Simulation summary

formula	space group	case	theory	remark	result
LuZnSn2	P4/nmm	-	vdW-DF2	-	average DOS within approximately ±0.2 eV of the Fermi level 0.422 states/eV per atom
WC-type molybdenum monocarbide	-	Hf incorporated on the Mo sublattice, 1 in 18	r2SCAN	-	average DOS within approximately ±0.4 eV of the Fermi level 0.283 states/eV per atom
VCl3	C2/m	sheet, 2 layers	LDA	-	average DOS within approximately ±0.2 eV of the Fermi level 0.995 states/eV per atom; spin polarisation near the Fermi level 100 %; max. atomic spin moment ms 1.795 μB
VInO3	R3c	-	PBEsol	-	magnetic moment 0.39 μB per atom
PtPdNi3	C2/m	Ag incorporated on the Pd sublattice, 1 in 6	r2SCAN	-	energy of substitution 0.50 eV
Pt5Cu	P4/mmm	neutral Cu-site vacancy, 24-atom cell	PBEsol	-	average DOS within approximately ±0.4 eV of the Fermi level 1.400 states/eV per atom
HfTa4Nb5	P4/mmm	-	r2SCAN+SOC	-	theoretical Eg 0.00 eV
Cu5Al	P3m1	Zn incorporated on the Al sublattice (site 1 of 2), 25% Zn	HSE06	-	average DOS within approximately ±0.4 eV of the Fermi level 0.219 states/eV per atom
Cr5S8	C2/m	neutral Cr-site vacancy (site 3 of 3), 26-atom cell	r2SCAN	not the ground state	max. atomic spin moment ms 2.868 μB
SnGe3	I-42d	neutral Ge-site vacancy (next to 2 Ge and 2 Sn), 32-atom cell, Ge-rich	HSE06	doubtful: it includes the strain energy of another functional's geometry	E_f 2.47 eV
Lu4CS3	Cmmm	-	PBEsol	-	heat of formation -1.70 eV atom⁻¹
ScTi2Co3	P4/mmm	-	r2SCAN	-	magnetic moment 0.34 μB per atom
CaAuZn2	Cmcm	(010) surface, 9.9 Å film	HSE06	doubtful: it includes the strain energy of another functional's geometry	E_surf 0.68 J/m²
Rb2PdAgF6	I4/mmm	-	v2-sregTM	-	average DOS within approximately ±0.4 eV of the Fermi level 0.309 states/eV per atom
GaAlN2	P3m1	-	r2SCAN	-	unit-cell edge length a 3.146 Å; unit cell dimension c 20.36 Å
BaSrMg10Ni4	C2/m	-	PBEsol	-	average DOS within approximately ±0.4 eV of the Fermi level 0.576 states/eV per atom; E_mix (ref. BaMg5Ni2 and SrMg5Ni2, both Immm) 0.758 meV atom⁻¹
RbLiCdS2	I-4m2	Na incorporated on the Li sublattice, 1 in 5	HSE12	-	theoretical widest DOS gap near the Fermi level EF 3.265 eV; theoretical energy separation between the highest filled and lowest empty states 3.265 eV
Ti3Co4Cu	R-3m	-	r2SCAN	-	average DOS within approximately ±0.4 eV of the Fermi level 0.728 states/eV per atom
NpNi2Ge2	I4/mmm	(100) surface, 4.0 Å film	PBEsol+SOC	not the ground state	WF 4.28 eV
rubidium hexafluorobromate(V)	R-3m	(11-20) surface, 7.8 Å film	HSE06	-	E_vac − E_CBM 3.68 eV
Ca2Pd3AuGa4	C222	Al incorporated on the Ga sublattice (site 2 of 3), 1 in 12	r2SCAN	doubtful: this method may have relaxed the cell to another structure than the given one	average DOS within approximately ±0.4 eV of the Fermi level 0.444 states/eV per atom
Ge5Te6	C2/m	neutral Ge-site vacancy (site 1 of 3), 33-atom cell	rVV10	-	average DOS within approximately ±0.4 eV of the Fermi level 0.589 states/eV per atom
ZrPt4Pd	Cmcm	(010) surface, 17.8 Å film	TASK	-	WF 4.34 eV
Ba2Zn6In	P-3m1	-	HSE06	-	average volume per atom 23.9 Å3/atom